Q: What does r²SCAN give for Ag2CdSiSeS3 (#8)?
A: The formation energy is -0.53 eV atom⁻¹.

Task: estimate the r²SCAN result for a NbMo(110) slab (#65).
Answer: surface energy σ 2.96 J m⁻²

Q: What does r²SCAN give for a TbNi4Si(130) slab (#65) (without spin polarization)?
A: The work function φ is 4.26 eV.

Task: estimate the r²SCAN result for UCoGa (#189).
Answer: formation energy -0.32 eV atom⁻¹

Q: What does r2SCANh give for Ca16Sn15AsO48 (P-1)?
A: The formation energy is -2.46 eV atom⁻¹.

Q: What does r²SCAN give for a LaZrSb(001) slab (#129)?
A: The work function φ is 2.06 eV.

Task: estimate the r²SCAN result for Li6Pt2Sn (#166).
Answer: calculated energy band gap 0.00 eV

Q: What does r²SCAN give for YNiCu (#63)?
A: The ρ_calc is 7.00 g/cc, the E_hull (compound itself excluded from the hull) is 22 meV per atom, the cohesive energy (E_coh) is 4.50 eV atom⁻¹ and the electronic DOS g(EF) is 0.57 per eV per atom.